First-principles data

| Compound | Case | Theory | Remark | Result |
|---|---|---|---|---|
| amorphous InGaZnO4 with 6.9 OH per nm² | reaction O-H* + SnMe(NMe2)3 → O-SnMe(NMe2)2* + HNMe2 (first ligand exchange), 1.16 nm² cell | r2SCAN+rVV10 | not checked against measurements; one patch of a glass that a learned potential made | reactant adsorption energy (negative if bound) -1.82 eV; energy of reaction ΔEr (reactants and products both separated) -2.16 eV; reaction energy from isolated reactants to adsorbed products (before desorption) -3.07 eV; ΔE_des (gaseous product) 0.91 eV |
| otherwise clean InAs(001)-β2(2×4) | reaction PH3(g) + CH3* → PH2* + CH4(g) (exchange with a surface group; the molecule's H atom bonds to the surface group's C atom, and the rest of the molecule stays on the surface) at a surface In atom at the trench's edge, a neighbouring As bears H, 2.96 nm² cell | HSE06-D3(BJ)//r2SCAN+rVV10 | not checked against measurements | adsorption energy before reaction (negative if bound) -0.85 eV; E_rxn (separated products vs. separated reactants) -0.57 eV; E_rxn at the most stable site found (separated products vs. separated reactants) -1.00 eV; reaction energy from separated reactants to adsorbed products, before desorption -0.87 eV; energy required to desorb the gaseous product 0.31 eV |
| α-cristobalite SiO2(101) with 4.9 single silanols per nm² | etch step (*CH2)2(*O)SiF + H(g) → (*CH2)(*O)SiHF + *CH2• (H• breaking the Si-C back bond, from the Si side; CH2 in place of two of the site's O neighbours), 1.63 nm² cell | HSE06-D3(BJ)//r2SCAN+rVV10 | not checked against measurements | adsorption energy before reaction (negative if bound) -0.05 eV |
| bare Ge(100) surface with buckled (asymmetric) dimers ordered p(2×2) | reaction SiCl4 → SiCl3* + Cl* (dissociative adsorption), 1.28 nm² slab cell | HSE06-D3(BJ)//r2SCAN+rVV10 | not checked against measurements | adsorption energy before reaction (negative if bound) -0.63 eV; product energy referenced to the separated reactants -1.77 eV; reaction energy relative to the separated reactants, product at the best site found -2.00 eV |
| 3C-SiC(001)-2×1 with H on all other surface sites | reaction H2(g) + Cl* → H* + HCl(g) (exchange with a surface group; the two bonds swap partners) at a surface Si atom, next to an H-covered Si atom, in-plane cell area 1.52 nm² | r2SCAN+rVV10 | not checked against measurements | adsorption energy before reaction (negative if bound) -0.03 eV; E_rxn (separated products vs. separated reactants) 0.83 eV; reaction energy from separated reactants to adsorbed products, before desorption 0.67 eV; energy required to desorb the gaseous product 0.16 eV |
| five-coordinate site of α-AlF3(01-12) | ligand transfer F* + Al(C2H5)3 → C2H5* + AlF(C2H5)2, which hands C2H5 to a top Al atom (originally bonded to 5 F), lateral cell area of 1.92 nm² | r2SCAN+rVV10 | not checked against measurements | adsorption energy before reaction (negative if bound) -2.32 eV; reaction energy from the separated reactants to the adsorbed products, before desorption -1.46 eV; ΔE_rxn (separated reactants → separated products, lowest-energy surface configuration found) 0.36 eV |
| Si(111) with one H bonded to every outermost Si atom | etch step Cl2(g) → Cl (on a further Si) + Cl (on a further Si), with the surface's Si-Si and Si-Si parted, and Si-H formed (the first reaction of Cl2 near the Si-Si back bond of (*Si)SiCl3; once the site has reacted with 2 HCl), lateral cell area of 1.15 nm² | RPBE//r2SCAN+rVV10 | not checked against measurements | adsorption energy before reaction (negative if bound) 0.15 eV; energy of reaction, separated reactants to product -0.02 eV |
| bare β-Si3N4(0001) | reaction AlMe3 → AlMe2* + Me* (dissociative adsorption), 1.50 nm² cell | HSE06-D3(BJ)//r2SCAN+rVV10 | not checked against measurements | reactant adsorption energy (negative if bound) -3.19 eV |
| bare Pt(111) | reaction WF6 → WF5* + F* (dissociative adsorption), 1.07 nm² cell | rev-vdW-DF2//r2SCAN+rVV10 | not checked against measurements; its electronic state is in doubt | adsorption energy before reaction (negative if bound) -0.25 eV; product energy referenced to the separated reactants 0.84 eV; reaction energy relative to the separated reactants, product at the best site found 0.77 eV |
| HfO2(001) (monoclinic phase, bare surface) | etch step Br2(g) → Br (on 1 Hf and 1 O) + Br (on 2 Hf), with the surface's Hf-O formed, and Hf-O parted (Br2 breaking its Br-Br bond), lateral cell area of 1.06 nm² | r2SCAN+rVV10 | not checked against measurements; the surface is metastable, as it has a lower form | adsorption energy before reaction (negative if bound) -1.65 eV; energy of reaction, separated reactants to product -1.61 eV |
| (100) face of β-ZrF4 | ligand transfer F* + TiCl4 → Cl* + TiFCl3, which hands Cl to a top Zr atom (originally bonded to 6 F; already with 1 Cl in place of as many F), lateral cell area of 1.54 nm² | RPBE//r2SCAN+rVV10 | not checked against measurements | adsorption energy before reaction (negative if bound) 0.69 eV; reaction energy at infinite separation of both reactants and products 0.41 eV; reaction energy from the separated reactants to the adsorbed products, before desorption 0.96 eV; E_des(product) -0.55 eV |
| clean AlAs(110) surface | reaction Te(C2H5)2(g) → TeC2H5* + C2H5* (dissociative adsorption; TeC2H5 goes to the As atom and C2H5 to the Al atom) at two bonded surface atoms (bare Al and bare As), periodic cell with a 1.36 nm² cross section | HSE06-D3(BJ)//r2SCAN+rVV10 | not checked against measurements | reactant adsorption energy (negative if bound) -1.80 eV; final-state energy referenced to the separated reactants -1.91 eV |
| diamond(111) with one H on each top C atom | etch step (*C)3CH + HCl(g) → (*C)2CHCl + *CH (HCl breaking the C-C back bond), periodic slab with a lateral area of 0.88 nm² | r2SCAN+rVV10 | not checked against measurements | reactant adsorption energy (negative if bound) -0.15 eV |
| otherwise H-terminated Ge(001)-(2×1) | reaction SiHCl3(g) → SiHCl2* + Cl* (dissociative adsorption; SiHCl2 goes to the Ge atom and Cl to the Sn atom) at neighbouring atoms of two dimers in one row (bare Ge and bare Sn), 2.56 nm² slab cell | HSE06-D3(BJ)//r2SCAN+rVV10 with a ωB97M-V cluster correction | not checked against measurements | adsorption energy before reaction (negative if bound) -0.66 eV; product energy referenced to the separated reactants -1.84 eV |
| α-phase Al2O3(0001) surface after hydroxylation, with an areal density of bridging OH of 15.3 nm⁻² | reaction (O)2AlEt* + H2O → (O)2Al(OH)* + C2H6 (co-reactant's ligand exchange; following O-H* + AlEt3 → O-AlEt2* + C2H6 and then O-H* + O-AlEt2* → (O)2AlEt* + C2H6; the grafted Al is bonded to two O and one OH of the surface), 1.37 nm² slab cell | HSE06-D3(BJ)//r2SCAN+rVV10 | not checked against measurements | adsorption energy before reaction (negative if bound) -0.63 eV; E_rxn (separated products vs. separated reactants) -1.45 eV; reaction energy from separated reactants to adsorbed products, before desorption -1.74 eV; energy required to desorb the gaseous product 0.29 eV |
| hydroxylated bixbyite In2O3(111), with 3.4 bridging OH per nm² | reaction O-H* + Sn(OMe)4 → O-Sn(OMe)3* + MeOH (first ligand exchange), 1.78 nm² cell | r2SCAN+rVV10 | not checked against measurements | adsorption energy before reaction (negative if bound) -3.61 eV; E_rxn (separated products vs. separated reactants) -1.78 eV; E_rxn at the most stable site found (separated products vs. separated reactants) -1.88 eV; reaction energy from separated reactants to adsorbed products, before desorption -2.58 eV; energy required to desorb the gaseous product 0.80 eV |